formula & space group & case & theory & result & lab value \\
\hline
Cd$_{3}$HgTe$_{4}$ (cadmium mercury telluride) & R3m & - & rev-vdW-DF2 & volume per atom 35.5 Å3/atom & - \\
Co & Fm-3m & - & DFT-LDA & bulk elastic modulus 259 GPa & bulk modulus = 187 GPa (fcc) \\
CdZn4S5 & P3m1 & +2% biaxial strain in the (0001) plane & SevenNet-l3i5+D3(BJ) (machine-learned potential) & energy relative to the unstrained structure 6.153 meV per atom; mean in-plane normal stress in the tension-positive convention 2.333 GPa & - \\
V$_{2}$Ni$_{21}$B$_{6}$ (vanadium nickel boride) & Fm$\bar{3}$m & - & GGA-PBE & heat of formation -0.28 eV atom⁻¹ & - \\